Compound, Case, Theory, Remark, Reacting Co-S distance at the transition state [Å], Shortest of 5 reacting Co–C distances in the TS geometry [Å], Longest of the 5 reacting Co–C distances at the transition state [Å], Reacting C-Cu distance at the transition state [Å]
clean (111) surface of copper, "reaction [C4H9S]* + CoCp2 → C5H5* + [C4H9S]Co(C5H5) (CoCp2 = bis(cyclopentadienyl)cobalt) at a full inhibitor layer of butanethiol (bound by BuSH → C4H9S* + ½ H2; 6.1 per nm²), less one molecule per cell,, 1.48 nm² supercell", r²SCAN+rVV10, "an inhibitor lifts off the surface, over an unknown barrier; an unconfirmed saddle", 2.87, 2.22, 2.43, 2.23